| formula | symmetry | case | method | remark | result |
|---|---|---|---|---|---|
| Cu2Al3 | P-3m1 | randomly placed Cu atoms on Al sites, 6.0 per 100 lattice sites, or 10% of the Al sites | GGA-PBEsol | - | density of states at the Fermi level 0.25 states/(eV atom) |
| TaSi2 | P6222 | free-standing 1.13 nm thick (10-11) film, 29 atomic layers, both faces Si-terminated and cut 0.67 Å above the next Si layer | PBEsol on rescaled r2SCAN geometries | - | density of states at the Fermi level 0.476 states/(eV atom) |
| Ni2Si | Pnma | free-standing 0.81 nm diameter [100] nanowire, 24 atoms per repeat, as Ni16Si8 | r²SCAN | partly reconstructed from the ideal cut | density of states at the Fermi level 0.396 states/(eV atom) |
| Al3Hf | No. 139 | free-standing 0.7 nm thick (112) film, D022 structure, 3 atomic layers | RPBE on rescaled r2SCAN geometries | - | density of states at the Fermi level 0.662 states/(eV atom) |
| niobium arsenide | No. 109 | free-standing 1.13 nm thick (112) film, 10 atomic layers, unlike faces with the top one Nb-terminated, with 3.2 F atoms/nm² adsorbed in an ordered layer on the top face | PBEsol + non-self-consistent spin-orbit coupling on rescaled r2SCAN geometries | functionals differ widely on its moments | N(E_F) per atom of the conductor 0.625 states/(eV atom) |
| ruthenium aluminide | No. 221 | randomly placed W atoms on Al sites, 11.8 per 100 lattice sites, or 24% of the Al sites | GGA-PBEsol | - | density of states at the Fermi level 0.33 states/(eV atom) |
| zirconium trialuminide | No. 139 | free-standing 0.83 nm thick (101) film, D023 structure, 17 atomic layers, both faces Al-terminated and cut 0.49 Å above the next Al layer | PBEsol + non-self-consistent spin-orbit coupling on rescaled r2SCAN geometries | - | density of states at the Fermi level 0.635 states/(eV atom) |
| nickel | No. 225 | free-standing 0.69 nm thick (100) film, 4 atomic layers | RPBE on rescaled PBEsol geometries | - | density of states at the Fermi level 2.00 states/(eV atom) |